Computed values

| formula | symmetry | case | theory | remark | result |
|---|---|---|---|---|---|
| TbSeO3Cl | Pnma | (010) surface, 3.5 Å film | PBEsol | - | conduction band minimum below the vacuum level 4.86 eV |
| A15 IrV3 | - | arsenic atom occupying an iridium lattice site, 1 in 8 | HSE06 | doubtful: it includes the strain energy of another functional's geometry | substitution energy E_sub 0.89 eV |
| Al5Ni4Ru | P4/mmm | (110)-oriented surface, 8.3 Å film | HSE06 | - | calculated electronic band gap 0.00 eV |
| WRuIr2O8 | Cmm2 | neutral O vacancy (site 2 of 4), 24-atom cell | LDA | - | density of states within about 0.4 eV of the Fermi energy 0.510 states/eV per atom |
| AgSbHF5 | I4mm | - | HSEsol | - | calculated electronic band gap 3.28 eV |
| PdPtTe2Se2 | Pc | (010)-oriented surface, 6.5 Å film | HSE06 | doubtful: it includes the strain energy of another functional's geometry | surface energy σ -0.02 J/m² |
| Al3MnLa | Pm-3m | neutral antisite aluminum on the lanthanum sublattice, 40-atom cell | r²SCAN+SOC | - | density of states within about 0.4 eV of the Fermi energy 0.365 states/eV per atom |
| Rh3Ni | I4/mmm | neutral Ni vacancy, 32-atom cell | r2SCAN | - | density of states within about 0.4 eV of the Fermi energy 1.217 states/eV per atom; degree of spin polarisation around EF -15.86 %; total spin moment per cell 12.99 μ_B; maximum atom-resolved spin moment 1.005 μ_B |
| ScPo (scandium polonide) | P63/mmc | - | PBEsol | - | calculated electronic band gap 0.00 eV |
| B2 YIn | Pm-3m | neutral Y-on-In antisite, 32-atom cell | HSE06 | - | density of states within about 0.4 eV of the Fermi energy 0.613 states/eV per atom |
| CsMnBr3 (cesium manganese bromide) | P63/mmc | - | HSE06 | not the ground state | calculated electronic band gap 3.54 eV |
| BaTiO3 (barium titanate) | C2/m | (100)-oriented surface, 12.9 Å film | r2SCAN | - | E_vac − E_VBM 5.29 eV |